First-principles data

1T-TiSe₂ in P3̄m1, #164, 2D form, 1-layer; PBE+D3(BJ); cleavage energy 0.57 J/m²
rhombohedral MoS₂, 2D form, 1-layer; PBE+rVV10L; cleavage energy 0.30 J/m²
In4Se3S in Cm, sheet, 1 layer; PBE+D3(BJ); cleavage energy 0.30 J/m²
tetragonal SnO, 2D form, 2 monolayers; LDA; cleavage energy 0.58 J/m²
MoSeTe in P3̄m1, #164, 2D form, 4 monolayers; PBE+D3(BJ); cleavage energy 0.65 J/m²
TiS3 in P21/m, sheet, 1 layer; optB88-vdW; cleavage energy 0.43 J/m²
Sb₂Te₃ in Pnma, #62, 2D form, 1-layer; PET-OMat-S+D3(BJ) (machine-learned potential); cleavage energy 0.43 J/m²
Pt2Se3Te in P3m1, sheet, 1 layer; PBE+D3(BJ); cleavage energy 0.81 J/m²
alpha-PtO₂ in P3̄m1, #164, 2D form, 2 monolayers; SevenNet-l3i5+D3(BJ) (machine-learned potential); cleavage energy 0.70 J/m²
In₄TeSeS₂ in Cm, #8, 2D form, 1-layer; PBE+D3(BJ); cleavage energy 0.28 J/m²
SnSb₂Te₄ in R3̄m, #166, 2D form, 1-layer; LDA; cleavage energy 0.31 J/m²
BiSbTe₃ in C2/m, #12, 2D form, 2 monolayers; PBE+D3(BJ); cleavage energy 0.46 J/m²
CdCl2 in R-3m, sheet, 2 layers; PBE+D3; cleavage energy 0.19 J/m²
3R-MoSSe, 2D form, 4 monolayers; PBE+D3(BJ); cleavage energy 0.65 J/m²
PdPtSTe in R3m, #160, 2D form, 3 monolayers; r²SCAN+D3(BJ); cleavage energy 0.80 J/m²
WSSe in P-3m1, sheet, 2 layers; PBE+D3(BJ); cleavage energy 0.59 J/m²
Janus SnSSe in P3m1, #156, 2D form, 3 monolayers; PET-MAD-S 1.6+D3(BJ) (machine-learned potential); cleavage energy 0.32 J/m²
BN in P-6m2, sheet, 3 layers; rev-vdW-DF2; cleavage energy 0.38 J/m²
γ-GaSe in R3m, #160, 2D form, 2 monolayers; PBE+D3(BJ); cleavage energy 0.32 J/m²
2H graphite (C), 2D form, 2 monolayers; rVV10; cleavage energy 0.49 J/m²
BiSbS₃ in Cm, #8, 2D form, 2 monolayers; r²SCAN+rVV10; cleavage energy 0.24 J/m²
PbBrI in R3m, sheet, 2 layers; r²SCAN+rVV10; cleavage energy 0.18 J/m²
SnBiSbTe4 in R3m, sheet, 2 layers; optB88-vdW; cleavage energy 0.37 J/m²
SnGeBi₄Te₈ in Cm, #8, 2D form, 1-layer; SevenNet-l3i5+D3(BJ) (machine-learned potential); cleavage energy 0.48 J/m²